First-principles data

With r2SCAN+rVV10, we obtain for CsKAgNbS4 (C2/c) an electrons' distance to the next band at their edge of 0.07 eV, a holes' least distance to the next band, among the states near their edge of 0.00 eV, a hole mass in the lightest direction of 0.88 mₑ, a hole mass in the heaviest direction of 42.57 mₑ, a distance from the holes' edge to the other spin's of 0.00 eV and a holes' distance to the next band at their edge of 0.13 eV.
With r2SCAN, we obtain for Cu3GaAl8O15 (P1) an electrons' distance to the next band at their edge of 1.25 eV, a holes' least distance to the next band, among the states near their edge of 0.00 eV, a hole mass in the lightest direction of 2.29 mₑ, a distance from the holes' edge to the other spin's of 0.00 eV and a holes' distance to the next band at their edge of 0.01 eV.
Calculations on tetragonal SrLi2GeS4 (No. 121) with r2SCAN yield an electrons' distance to the next band at their edge of 2.23 eV, a holes' least distance to the next band, among the states near their edge of 0.36 eV, a hole mass in the lightest direction of 0.79 mₑ, a hole mass in the heaviest direction of 1.42 mₑ, a distance from the holes' edge to the other spin's of 0.00 eV and a holes' distance to the next band at their edge of 0.44 eV.
With r2SCAN, we obtain for monoclinic Al3Be2Mg2Cu2LiS10 (No. 4) an electrons' distance to the next band at their edge of 0.38 eV, a holes' least distance to the next band, among the states near their edge of 0.00 eV, a hole mass in the lightest direction of 3.73 mₑ, a hole mass in the heaviest direction of 8.54 mₑ, a distance from the holes' edge to the other spin's of 0.00 eV and a holes' distance to the next band at their edge of 0.03 eV.
With r2SCAN+rVV10, we obtain for monoclinic Sn3S2O24Se4 (No. 14) an electrons' distance to the next band at their edge of 0.82 eV, a holes' least distance to the next band, among the states near their edge of 0.00 eV, a hole mass in the lightest direction of 13.31 mₑ, a distance from the holes' edge to the other spin's of 0.00 eV and a holes' distance to the next band at their edge of 0.05 eV.
Calculations on CaSiO3 (I4/mcm) with r2SCAN yield an electrons' distance to the next band at their edge of 0.77 eV, a holes' least distance to the next band, among the states near their edge of 0.00 eV, a hole mass in the lightest direction of 0.77 mₑ, a hole mass in the heaviest direction of 2.12 mₑ, a distance from the holes' edge to the other spin's of 0.00 eV and a holes' distance to the next band at their edge of 0.00 eV.
Calculations on monoclinic AlGe2AsO8 (No. 15) with r2SCAN+rVV10 yield an electrons' distance to the next band at their edge of 2.23 eV, a holes' least distance to the next band, among the states near their edge of 0.09 eV, a hole mass in the lightest direction of 0.85 mₑ, a hole mass in the heaviest direction of 14.43 mₑ, a distance from the holes' edge to the other spin's of 0.00 eV and a holes' distance to the next band at their edge of 0.22 eV.
Calculations on tetragonal ordered Mg0.5Zn0.5S (No. 122) with r2SCAN yield an electrons' distance to the next band at their edge of 0.55 eV, a holes' least distance to the next band, among the states near their edge of 0.00 eV, a hole mass in the lightest direction of 1.11 mₑ, a hole mass in the heaviest direction of 1.16 mₑ, a distance from the holes' edge to the other spin's of 0.00 eV and a holes' distance to the next band at their edge of 0.01 eV.
With r2SCAN+rVV10, we obtain for orthorhombic HgLi2Cl4 (No. 65) an electrons' distance to the next band at their edge of 3.57 eV, a holes' least distance to the next band, among the states near their edge of 0.01 eV, a hole mass in the lightest direction of 0.79 mₑ, a hole mass in the heaviest direction of 4.52 mₑ, a distance from the holes' edge to the other spin's of 0.00 eV and a holes' distance to the next band at their edge of 0.04 eV.
With r2SCAN+rVV10, we obtain for rhombohedral Mo3In2O12 (No. 167) an electrons' distance to the next band at their edge of 0.05 eV, a holes' least distance to the next band, among the states near their edge of 0.00 eV, a hole mass in the lightest direction of 6.85 mₑ, a hole mass in the heaviest direction of 9.45 mₑ, a distance from the holes' edge to the other spin's of 0.00 eV and a holes' distance to the next band at their edge of 0.07 eV.
With r2SCAN, we obtain for monoclinic BeNa2SiSe4 (No. 15) an electrons' distance to the next band at their edge of 0.05 eV, a holes' least distance to the next band, among the states near their edge of 0.00 eV, a hole mass in the lightest direction of 0.70 mₑ, a hole mass in the heaviest direction of 48.87 mₑ, a distance from the holes' edge to the other spin's of 0.00 eV and a holes' distance to the next band at their edge of 0.03 eV.
Calculations on monoclinic BiAg3F6 (No. 14) with r2SCAN+rVV10 yield an electrons' distance to the next band at their edge of 0.70 eV, a holes' least distance to the next band, among the states near their edge of 0.00 eV, a hole mass in the lightest direction of 1.25 mₑ, a hole mass in the heaviest direction of 17.15 mₑ, a distance from the holes' edge to the other spin's of 0.00 eV and a holes' distance to the next band at their edge of 0.00 eV.
With r2SCAN+rVV10, we obtain for tetragonal ZnCl2 (No. 136) an electrons' distance to the next band at their edge of 2.74 eV, a holes' least distance to the next band, among the states near their edge of 0.21 eV, a hole mass in the lightest direction of 1.49 mₑ, a hole mass in the heaviest direction of 2.46 mₑ, a distance from the holes' edge to the other spin's of 0.00 eV and a holes' distance to the next band at their edge of 0.34 eV.
Calculations on monoclinic MoPbBa2O6 (No. 14) with r2SCAN+rVV10 yield an electrons' distance to the next band at their edge of 0.12 eV, a holes' least distance to the next band, among the states near their edge of 0.00 eV, a hole mass in the lightest direction of 0.36 mₑ, a hole mass in the heaviest direction of 0.54 mₑ, a distance from the holes' edge to the other spin's of 0.00 eV and a holes' distance to the next band at their edge of 0.00 eV.
With r2SCAN+rVV10, we obtain for monoclinic TlNa3F6 (No. 14) an electrons' distance to the next band at their edge of 1.11 eV, a holes' least distance to the next band, among the states near their edge of 0.00 eV, a hole mass in the lightest direction of 10.16 mₑ, a distance from the holes' edge to the other spin's of 0.00 eV and a holes' distance to the next band at their edge of 0.04 eV.
With r2SCAN+rVV10, we obtain for orthorhombic SnZnLiSbO6 (No. 34) an electrons' distance to the next band at their edge of 2.93 eV, a holes' least distance to the next band, among the states near their edge of 0.00 eV, a hole mass in the lightest direction of 4.00 mₑ, a hole mass in the heaviest direction of 14.89 mₑ, a distance from the holes' edge to the other spin's of 0.00 eV and a holes' distance to the next band at their edge of 0.06 eV.